First-principles data

| Formula | System | Theory | Remark | Result |
|---|---|---|---|---|
| gas-phase reaction RuCl₄ + H₂O₂ → Ru(OOH)Cl₃ + HCl | - | CCSD(T)//ωB97X-D3(BJ) | the same calculation in ωB97M-V missed its lab check on transition metals' reaction enthalpies; a ground state's spin is unsure | molar reaction enthalpy ΔrH at T = 298 K -9.3 kJ mol⁻¹ |
| homogeneous gas reaction in which MoOCl₃ and SiH₂Cl₂ swap ligands to yield MoH(O)Cl₂ and SiHCl₃ | - | ωB97M-V//ωB97X-D3(BJ) | not checked against measurements | molar reaction enthalpy ΔrH at T = 298 K -14.0 kJ mol⁻¹; free enthalpy of reaction ΔrG at 100 °C and 1 bar -12.0 kJ mol⁻¹; free enthalpy of reaction ΔrG at 200 °C and 1 bar -12.1 kJ mol⁻¹; free enthalpy of reaction ΔrG at 300 °C and 1 bar -12.2 kJ mol⁻¹; free enthalpy of reaction ΔrG at 400 °C and 1 bar -12.4 kJ mol⁻¹ |
| the gas-phase ligand exchange Ir(Me-amd)(CO)2 + AlCl3 → IrCl(CO)2 + Al(Me-amd)Cl2 | Me-amd: N,N'-dimethylacetamidinate | PW6B95-D3(BJ)//ωB97X-D3(BJ) | not checked against measurements | molar reaction enthalpy ΔrH at T = 298 K -7.0 kJ mol⁻¹ |
| gas-phase reaction WO(NH₂)₃F + NH₃ → WO(NH₂)₄ + HF | - | ωB97M-V//ωB97X-D3(BJ) | this method missed its lab check on transition metals' reaction enthalpies | molar reaction enthalpy ΔrH at T = 298 K 118.5 kJ mol⁻¹; free enthalpy of reaction ΔrG at 100 °C and 1 bar 119.3 kJ mol⁻¹; free enthalpy of reaction ΔrG at 200 °C and 1 bar 119.3 kJ mol⁻¹; free enthalpy of reaction ΔrG at 300 °C and 1 bar 119.0 kJ mol⁻¹; free enthalpy of reaction ΔrG at 400 °C and 1 bar 118.6 kJ mol⁻¹ |
| the gas-phase protolysis RuCl4 + (CH3)2NNH2 → Ru(CH3N(CH3)NH)Cl3 + HCl | - | PW6B95-D3(BJ)//ωB97X-D3(BJ) | the same calculation in ωB97M-V missed its lab check on transition metals' reaction enthalpies; a ground state's spin is unsure | molar reaction enthalpy ΔrH at T = 298 K -65.4 kJ mol⁻¹ |
| gas-phase ligand exchange Ru(CH₂CHCH₂)₂(cod) + Al(CH₃)₃ → Ru(CH₂CHCH₂)(CH₃)(cod) + Al(CH₂CHCH₂)(CH₃)₂ | cod: 1,5-cyclooctadiene | ωB97M-V//ωB97X-D3(BJ) | not checked against measurements | molar reaction enthalpy ΔrH at T = 298 K 128.5 kJ mol⁻¹; free enthalpy of reaction ΔrG at 100 °C and 1 bar 115.7 kJ mol⁻¹; free enthalpy of reaction ΔrG at 200 °C and 1 bar 112.0 kJ mol⁻¹; free enthalpy of reaction ΔrG at 300 °C and 1 bar 108.2 kJ mol⁻¹; free enthalpy of reaction ΔrG at 400 °C and 1 bar 104.3 kJ mol⁻¹ |
| the gas-phase ligand exchange MoH2(EtCp)2 + AlCl3 → MoH(EtCp)2Cl + AlHCl2 | - | PBE0-D3(BJ)//ωB97X-D3(BJ) | not checked against measurements | molar reaction enthalpy ΔrH at T = 298 K 79.3 kJ mol⁻¹ |
| homogeneous gas reaction in which TaBr₅ and BCl₃ swap ligands to yield TaBr₄Cl and BBrCl₂ | - | CCSD(T)//ωB97X-D3(BJ) | not checked against measurements | molar reaction enthalpy ΔrH at T = 298 K 8.6 kJ mol⁻¹ |
| gas-phase oxidative-addition reaction [Ir(acac)(CO)₂] + H₂S → [IrH(acac)(SH)(CO)₂] | acac: acetylacetonate | PBE0-D3(BJ)//ωB97X-D3(BJ) | the same calculation in ωB97M-V missed its lab check on transition metals' reaction enthalpies | molar reaction enthalpy ΔrH at T = 298 K -21.5 kJ mol⁻¹ |
| gas-phase abstraction Cu(hfac)(vtms) + OH → Cu(Si(CH2)(CH3)2(CHCH2))(hfac) + H2O | hfac: hexafluoroacetylacetonate, vtms: vinyltrimethylsilane, SiC5H12 | r2SCAN-D4//ωB97X-D3(BJ) | the same calculation in ωB97M-V missed its lab check on transition metals' reaction enthalpies | molar reaction enthalpy ΔrH at T = 298 K -65.7 kJ mol⁻¹ |
| gas-phase silylation Ni(EtCp)2 + SiH4 → Ni(EtCp)(SiH3) + EtCpH | EtCpH: 1-ethylcyclopentadiene | PBE0-D3(BJ)//ωB97X-D3(BJ) | not checked against measurements | molar reaction enthalpy ΔrH at T = 298 K 129.8 kJ mol⁻¹ |
| homogeneous gas reaction in which SnHCl and AlH₃ swap ligands to yield SnH₂ and AlH₂Cl | - | ωB97M-V//ωB97X-D3(BJ) | not checked against measurements | molar reaction enthalpy ΔrH at T = 298 K -29.6 kJ mol⁻¹; free enthalpy of reaction ΔrG at 100 °C and 1 bar -30.3 kJ mol⁻¹; free enthalpy of reaction ΔrG at 200 °C and 1 bar -30.4 kJ mol⁻¹; free enthalpy of reaction ΔrG at 300 °C and 1 bar -30.6 kJ mol⁻¹; free enthalpy of reaction ΔrG at 400 °C and 1 bar -30.8 kJ mol⁻¹ |